Within TASK, a Si(001) substrate with a SiO<sub>2</sub> interfacial layer (IL) under ZrO<sub>2</sub> (interface 3, the second interface of SiO2 with ZrO2) (remark: one small model of the interface; the same calculation in HSE06 missed its lab check) is found to have a valence band offset (VBM of amorphous SiO2 less that of amorphous ZrO2) of -0.55 eV and a conduction band offset (CBM of amorphous ZrO2 less that of amorphous SiO2) of -3.27 eV.
Within LC-ωPBE-D3(BJ)/SMD//B3LYP-D4, the Si-C bond-breaking step in wet etching of SiCN (modeled by the Si(NH<sub>2</sub>)<sub>3</sub>-CH<sub>2</sub>SiH<sub>3</sub> cluster) by liquid water (+3 explicit H2O, pure H2O, associative) (remark: this method missed its lab check) is found to have a Gibbs energy of the reactant complex relative to the separated reactants (25 °C) of 4.1 kJ/mol, a Gibbs energy of the first transition state relative to the separated reactants (Si-O forms, 25 °C) of 71.2 kJ/mol, a Gibbs energy of the first intermediate relative to the separated reactants (adduct, 25 °C) of -12.8 kJ/mol, a Gibbs energy of the second transition state relative to the separated reactants (Si-O forms and 2 H transfers, 25 °C) of 79.4 kJ/mol, a Gibbs energy of the second intermediate relative to the separated reactants (adduct, 25 °C) of 7.8 kJ/mol and a Gibbs energy of the third transition state relative to the separated reactants (Si-C breaks and H transfer, 25 °C) of 109.9 kJ/mol.